Calculated properties

Formula, Symmetry, System, Method, Remark, Result, experiment
CoLaPSi, "P4/nmm, #129", -, GGA-PBEsol, -, C13 64.62 GPa; C33 170.0 GPa; C44 37.93 GPa; largest local magnetic moment (spin contribution) 0.374 μ_B; ν_H 0.280; longitudinal wave velocity of the polycrystalline aggregate 5.394 km/s, -
ScSbRu2O6, C2/m, -, LDA, doubtful: it includes the strain energy of another functional's geometry, formation energy -1.53 eV atom⁻¹, -
Fe7Sn, "I4/mmm, #139", -, MN15-L, -, net magnetization 2.36 μ_B/atom, -
CaGaLaSn, "Amm2, #38", -, GGA-PBEsol, -, formation energy -0.68 eV atom⁻¹, -
Al2Co4MoTa, "P4/mmm, #123", -, WC, -, net magnetization 0.55 μ_B/atom, -
GeHfSiW, "P2_1/m, #11", -, optB88-vdW, -, density of electronic states g(E) within roughly 0.2 eV on either side of the Fermi level 0.470 states/eV per atom, -
AgGeZr, "P4/nmm, #129", -, MS2, -, calculated band gap 0.00 eV, -
beta-MoB, Cmcm, "+1.6% uniaxial strain along [010], other dimensions held", r²SCAN, -, elastic strain energy 4.335 meV atom⁻¹; uniaxial tensile stress (negative in compression) 8.080 GPa, -
Fe2P-type Pd2Si, -, -, AM05, doubtful: it includes the strain energy of another functional's geometry, formation energy -0.78 eV atom⁻¹, formation enthalpy -240.2 kJ/mol
GdZn2, "Fd-3m, #227", "uniaxial [110] strain of +2%, laterally clamped", GGA-PBEsol, -, density of electronic states g(E) within roughly 0.2 eV on either side of the Fermi level 0.658 states/eV per atom; largest local magnetic moment (spin contribution) 6.821 μ_B; elastic strain energy 2.826 meV atom⁻¹; uniaxial tensile stress (negative in compression) 2.495 GPa, -
Ge2Pb7C3, Cm, -, r²SCAN, -, density of electronic states g(E) within roughly 0.4 eV on either side of the Fermi level 0.337 states/eV per atom, -
Br, "Cmce, #64", under 2 GPa, r2SCAN+D3(BJ), doubtful, hole conductivity effective mass (directional harmonic mean) 1.926 mₑ, -